DFT results

Within r²SCAN+D4, MgCd3SeTe3 (R3m) is found to have a V/N of 32.6 Å³/atom.
Within DFT-HSE06, CrVO4-type aluminium orthophosphate is found to have a calculated direct band gap of 7.353 eV.
Within HSE03, Fe7 Mn1 (No. 225) (remark: without LO-TO splitting) is found to have a highest Γ-point phonon frequency of 310 cm-1.
Within SCAN, Li1 Rb1 Se1 (No. 129) is found to have a calculated band gap E$_{g}$ of 2.94 eV.
As3 Ga3 N1 Sb1 (No. 25) was studied in DFT-PBEsol, where its E$_{f}$ equals 0.07 eV/atom.
Hf2 S4 Se6 Sn3 (No. 156) was studied in rVV10, where its directional harmonic mean hole mass ⟨1/m$_{h}$*⟩⁻¹ equals 0.296 m0, its Voigt–Reuss–Hill shear modulus equals 19.93 GPa, its E$_{Hill}$ equals 50.39 GPa, its elastic constant C$_{11}$ equals 109.9 GPa and its elastic constant C$_{12}$ equals 27.74 GPa.
Within PET-OMat-S+D3(BJ) (machine-learned potential), CdIn2GeSbAs3 (Cm) is found to have a V/N of 28.4 Å³/atom.
Within MS2, In1 Li1 Pt1 Ti1 (No. 216) is found to have a calculated band gap E$_{g}$ of 0.98 eV.
BeHg2Zn2Te5 (R3m) was studied in AM05+U (remark: doubtful: the gap is so narrow that the bands may be crossed or inverted), where its calculated band gap E$_{g}$ equals 0.13 eV.
Within r²SCAN+D3(BJ)-ATM, YScCu2O2Te2 (P4mm) is found to have a V/N of 17.5 Å³/atom.
B2 In1 N6 Sc2 Y1 (No. 8) was studied in DFT-r2SCAN, where its E$_{f}$ equals -1.04 eV/atom.
Hg4Be3Se2Te5 (R3m) was studied in PET-OMat-S (machine-learned potential), where its Voigt–Reuss–Hill shear modulus equals 15.59 GPa, its E$_{Hill}$ equals 41.49 GPa, its elastic constant C$_{11}$ equals 53.33 GPa, its elastic constant C$_{12}$ equals 29.30 GPa, its elastic constant C$_{13}$ equals 30.22 GPa and its elastic constant C$_{33}$ equals 92.07 GPa.
ordered Sn$_{1.25}$Si$_{0.75}$Pb (No. 156) (lattice parameters set to Sn$_{5}$Ge$_{4}$Si$_{3}$ values) was studied in DFT-PBEsol, where its lowest q = 0 optical phonon frequency ν$_{opt}$ (minus sign if imaginary) equals -35.19 cm-1.
Nb1 Si2 Ta2 Zr1 (No. 42) was studied in PET-MAD-S 1.6 (machine-learned potential), where its bulk modulus B equals 160 GPa.
Within DFT-HSE06, ordered Ta$_{5}$Mo$_{0.5}$W$_{0.5}$ (No. 12) (under biaxial strain of +1.5% in the (001) plane) is found to have a calculated band gap E$_{g}$ of 0.00 eV.
In2AlP2As (I-4m2) (-1.6% biaxial strain in the (001) plane) was studied in DFT-r2SCAN, where its lowest q = 0 optical phonon frequency ν$_{opt}$ (minus sign if imaginary) equals 57.07 cm-1, its average lattice thermal conductivity at 300 K equals 22.33 W/(m·K), its κ$_{lat}$ ⊥ c at 300 K equals 25.52 W/(m·K) and its orientation-averaged phonon thermal conductivity at 300 K for isotopically pure material equals 22.36 W/(m·K).
Within HSEsol, Co1 Mn1 Ru1 Sn1 (No. 47) is found to have a calculated band gap E$_{g}$ of 0.00 eV.
Within DFT-PBEsol, Ni3 Pb1 (No. 221) (remark: without LO-TO splitting) is found to have a highest Γ-point phonon frequency of 233 cm-1.
Ba$_{2}$FeTaO$_{6}$ (barium iron tantalate) (No. 225) was studied in LDA+U (remark: not the ground state), where its magnetic moment equals 0.50 μ_B/atom.
Within DFT-PBEsol, F2 O6 Sc1 Se2 Y1 (No. 6) is found to have a lowest q = 0 optical phonon frequency ν$_{opt}$ (minus sign if imaginary) of 54.31 cm-1, a one-third of the trace of the high-frequency dielectric tensor of 3.299 and a mean long-wavelength refractive index of 1.816.
Hf1 O8 V3 (No. 71) was studied in AM05 (remark: doubtful: it includes the strain energy of another functional's geometry), where its alloy formation enthalpy from the P42/mnm parent compounds VO$_{2}$ and HfO$_{2}$ equals 68.01 meV atom⁻¹.
Cd1 Hg4 Mg1 Te6 (No. 156) was studied in PET-OMat-S (machine-learned potential) (remark: without LO-TO splitting), where its highest Γ-point phonon frequency equals 245 cm-1.
Within DFT-PBEsol, Sc4RhIn (P4/mmm) is found to have a magnetic moment of 0.27 μ_B/atom.
O6 Sc1 Sr2 Ta1 (No. 123) was studied in SevenNet-0 (machine-learned potential), where its bulk modulus B equals 150 GPa.